Calculated properties

When Zr on Y's site next to interstitial H in cubic Y2O3 (Ia-3) (charge -1, spin 1/2, on the Y site with 6 O at a mean 2.28 Å, about C1 symmetry, nucleus: Y with 6 O at 2.25 to 2.35 Å, 3.78 Å from the atom with the most spin) is calculated with HSE06 (remark: hardly checked against measurements for such a metal; the isotropic part lacks core polarization), the A_iso(⁸⁹Y) is -3.47 MHz and the A_dip(⁸⁹Y) (A∥ = A_iso + 2A_dip) is -1.41 MHz.